DFT results

FLuTe (R3̄m, No. 166)
functional: SevenNet-l3i5 (machine-learned potential)
volume: 23.5 Å³/atom